Compound, Case, Functional, N↑ − N↓ summed over all Al atoms [electrons], N↑ − N↓ summed over all C atoms [electrons], N↑ − N↓ summed over all Ge atoms [electrons], N↑ − N↓ summed over all O atoms [electrons]
α-alumina, "pair made of a C-on-Al substitution and a Ge-on-Al substitution (C_Al–Ge_Al), defect charge +1, electron spin 1/2, point symmetry ~C3", PBEsol on HSE06 geometries, 0.06, 0.63, 0.00, 0.31